Computed values

Task: estimate the r2SCAN+rVV10 result for Pb3Cd2S2Se3 in R3m.
Answer: orientationally averaged effective hole mass (harmonic average) 0.501 m_e

Q: What does DFT-PBEsol give for AsGa3P2 in C222?
A: The cell volume per atom is 20.9 Å^3/atom.

Q: What does DFT-HSE06 give for Au2Ga2SSe3 in C2 (remark: doubtful: this method may have relaxed the cell to another structure than the given one)?
A: The electron effective mass is 0.25 m_e.

Q: What does AM05+SOC give for L12 CrNi3 (ε_[001] = -1%, uniaxial)?
A: The density of states within about 0.2 eV of the Fermi energy is 1.196 states/eV per atom, the maximum local spin moment is 2.121 μ_B and the max. abs. orbital moment on a single atom is 0.012 μ_B.

Q: What does DFT-PBEsol give for Ag2InScO4 in P-3m1?
A: The heat of formation is -1.71 eV atom⁻¹.

Q: What does AM05 give for BaCl5FSi in I4mm?
A: The theoretical band gap is 3.25 eV.

Task: estimate the PET-OMAD-S (machine-learned potential) result for AlInMg4Pt2 in P-6m2.
Answer: heat of formation -0.60 eV atom⁻¹

Task: estimate the DFT-r2SCAN result for LaPtGe3 in I4mm.
Answer: density of states within about 0.2 eV of the Fermi energy 0.244 states/eV per atom, Drude plasma energy ħω_p averaged over directions 4.676 eV, basal-plane Drude plasma energy ħω_p 5.322 eV, c-axis Drude plasma frequency 2.994 eV, direction-averaged resistivity scaling figure of merit (ρ0λ) 19.50 10⁻¹⁶ Ω m² and basal-plane resistivity scaling figure of merit (ρ0λ) 15.36 10⁻¹⁶ Ω m²

Task: estimate the HISS result for BeTe3Zn2 in P3m1 (under an applied pressure of 1 GPa) (remark: without LO-TO splitting).
Answer: top zone-centre optical mode 489 cm-1

Q: What does DFT-PBEsol give for Au2Hf in I4/mmm?
A: The room-temperature resistivity is 49.7 μΩ-cm.

Q: What does DFT-HSE06 give for Au2CaGa2Sc in P-3m1 (under an applied pressure of 2 GPa)?
A: The theoretical band gap is 0.00 eV.

Q: What does DFT-PBEsol give for InSb6ScY4 in Cm?
A: The cell volume per atom is 34.4 Å^3/atom.

Q: What does DFT-r2SCAN give for S3SeTl3V in R3m?
A: The ε∞ (isotropic average) is 7.399 and the isotropically averaged refractive index n(λ → ∞) is 2.720.

Task: estimate the DFT-r2SCAN result for MgCdZn2TeSe3 in Cm.
Answer: shortest center-to-vertex distance in the Zn coordination polyhedron 2.467 Å and maximum first-shell bond length around zinc 2.635 Å

Q: What does DFT-r2SCAN give for chalcopyrite copper indium diselenide (ε_[110] = -0.8%, uniaxial)?
A: The average strain perpendicular to the loading direction is 0.257 %.

Q: What does r2SCAN+D4 give for Zn2PN3 in Cmc21?
A: The theoretical lowest direct bandgap is 3.851 eV.

Q: What does DFT-PBEsol give for Cl5Cs4Tl in I4 (remark: without LO-TO splitting)?
A: The top zone-centre optical mode is 124 cm-1.

Q: What does PET-OMat-S (machine-learned potential) give for SeTe3Zr4 in C2?
A: The lowest zone-center optical phonon frequency (negative if imaginary) is 88.73 cm-1.

Q: What does HISS give for Cs2V2Br5Cl in Amm2 (remark: not the ground state)?
A: The total magnetic moment per atom is 0.60 μ_B/atom.

Task: estimate the DFT-r2SCAN result for CNNbTa in P63mc.
Answer: cell volume per atom 11.2 Å^3/atom

Task: estimate the SCAN0 result for AgClSrTe in P4/nmm.
Answer: theoretical band gap 3.25 eV

Q: What does HISS give for ZnCrF6 in R-3 (+2.4% uniaxial strain along [0001], other dimensions held)?
A: The theoretical band gap is 4.50 eV.

Q: What does DFT-HSE06 give for Ga5HfTi2 in I4mm (remark: doubtful: it includes the strain energy of another functional's geometry)?
A: The heat of formation is -0.36 eV atom⁻¹.

Task: estimate the r2SCAN-L result for Ti2TaCu3 in Pmmm (remark: doubtful: it relaxed to a cell whose proportions differ from the given one's by over 8%).
Answer: heat of formation 0.03 eV atom⁻¹

Task: estimate the DFT (LDA) result for beta-Ge3N4 in P63/m.
Answer: theoretical lowest direct bandgap 2.243 eV

Q: What does r2SCAN+D3(BJ) give for HS2Sb in C2/m (+2.4% (010) biaxial strain)?
A: The cell volume per atom is 21.9 Å^3/atom.

Task: estimate the DFT-r2SCAN result for Mo7Ta in P4/mmm.
Answer: ρ 11.14 g/cc, mean nearest-neighbour (NN) spacing 2.738 Å, cell parameter a 4.476 Å, cell length c 6.347 Å and mean distance d_avg of the 8 nearest atoms from the Mo site 2.742 Å

Task: estimate the DFT-r2SCAN result for Hf2Se3TaTe3 in P3m1 (-1.5% (0001) biaxial strain).
Answer: density of states within about 0.2 eV of the Fermi energy 0.386 states/eV per atom

Q: What does PET-OMAD-S (machine-learned potential) give for Cu2LaMg in Fm-3m ((111) biaxial strain, ε∥ = +3.6%, ε⊥ = 0)?
A: The lowest zone-center optical phonon frequency (negative if imaginary) is 47.32 cm-1.

Task: estimate the r2SCAN+D3(BJ) result for As4GaIn3 in P-3m1 (remark: doubtful).
Answer: density of states within about 0.2 eV of the Fermi energy 0.346 states/eV per atom

Task: estimate the HSE12s result for Ag2Au3In in P-6m2 (+2.25% [11-20]/[0001] shear strain).
Answer: theoretical band gap 0.00 eV

Q: What does DFT-PBEsol give for Hf4ScTi in Amm2 (-2.4% (100) biaxial strain)?
A: The density of states within about 0.2 eV of the Fermi energy is 0.731 states/eV per atom, the energy relative to the unstrained structure is 15.00 meV per atom and the direction-averaged in-plane stress σip (positive for tension) is -4.857 GPa.